{"formula": "monoclinic TaW₂Mo₈(110) surface", "sg": "C2/m", "case": "8.3 Å thick film", "xc": "HSE12s", "calculated band gap [eV]": 0.00}
{"formula": "VIr6Rh", "sg": "P4/mmm", "case": "W substituting for V, 1 in 4", "xc": "PET-OMAD-S (machine-learned potential)", "substitution energy [eV]": 0.57}
{"formula": "As₂O₃", "case": "arsenic-site silicon (site 2 of 2) in a sheet, 1 in every 8 substituted", "xc": "HSE06", "remark": "doubtful", "electron affinity [eV]": 2.56}
{"formula": "Ti6Co7Al16", "sg": "Fm-3m", "case": "Ni substituting for Co (site 1 of 2), 1 in 7", "xc": "r2SCAN", "density of states within about 0.4 eV of the Fermi level [states/eV per atom]": 0.632}
{"formula": "trigonal GaAl₅P₅As", "sg": "P3m1", "xc": "r2SCAN", "lattice constant a [Å]": 3.896, "lattice constant c [Å]": 19.07}
{"formula": "monoclinic Sb₃AsSe₈", "sg": "Cm", "xc": "rev-vdW-DF2", "mean electron mass [electron masses]": 0.27}
{"formula": "VSn3S6Se2", "sg": "P2/m", "case": "Pb substituting for Sn (site 2 of 3), 1 in 6", "xc": "LDA", "density of states within about 0.4 eV of the Fermi level [states/eV per atom]": 0.382, "spin polarisation near the Fermi level [%]": 32.62, "net spin moment of the cell [μB]": 1.17, "largest spin moment on one atom [μB]": 0.690}
{"formula": "tetragonal Cs₂GeCl₄Br₂(100) surface", "sg": "I4/mmm", "case": "11.1 Å thick film", "xc": "PBEsol", "electron affinity [eV]": 4.98}